Calculated properties

We ran r2SCAN+U shifted to the HSE06 gap on SrMn4O8 (C2/m) and found that its refractive index at long wavelengths is 2.04, its electronic permittivity is 4.16, its refractive index at 589 nm is 2.12, its birefringence at long wavelengths is 0.309, its birefringence at 589 nm is 0.352 and its onset of direct absorption at 1 per μm is 3.14 eV.